Computed values

antiperovskite Sr3SnO (Pm-3m), Te substituting for Sn, 1 in 8
functional: DFT (LDA)
remark: doubtful
substitution energy: -0.39 eV

Cu3Pt2 (Pm), neutral missing Pt atom (VPt) (site 1 of 4), 30-atom cell
functional: r²SCAN+rVV10
density of states within about 0.4 eV of the Fermi level: 0.508 states/eV per atom

strontium tin oxide (Imma), substitutional Si on the O site (SiO) (3-fold site), 1 in 18
functional: DFT-HSE06
calculated widest gap near the Fermi level: 1.329 eV
calculated gap between filled and empty levels: 0.903 eV
observed: undoped SrSnO3 (Pnma): band gap = 4.16 eV

ordered GaP0.2Sb0.8 (Imm2)
functional: PET-MAD-S 1.6 (machine-learned potential)
elastic Debye temperature: 275.8 K

Fr2Ni3S4(110) slab (Fmmm), 10.1 Å film
functional: r²SCAN+rVV10
net moment: 0.11 μB/atom

CoCr2Te4(001) slab (C2/m), 11.6 Å film
functional: HSE12
remark: doubtful: it includes the strain energy of another functional's geometry
surface energy: 0.90 J/m2

F2H2HgMgO2 (Pm)
functional: SCAN
mean electron mass: 0.46 m_e

Ta6AlGe (Pm-3), Si substituting for Al, 1 in 4
functional: DFT-HSE06
density of states within about 0.4 eV of the Fermi level: 0.808 states/eV per atom